Simulation summary

(101) face of α-cristobalite (SiO2) bearing 4.9 single silanols (≡Si–OH) per square nanometre, reaction O-H* + TiCp(NMe2)3 → O-Ti(C5H5)(NMe2)2* + HNMe2 (first ligand exchange), 1.63 nm² cell
functional: RPBE//r2SCAN+rVV10
remark: r2SCAN+rVV10 missed its lab check on barriers; a barrierless path may exist; a higher saddle may lie on the way; the saddle covers only a later part of the step
activation barrier from the start of the path: 0.35 eV
E_TS relative to the separated reactants: 0.53 eV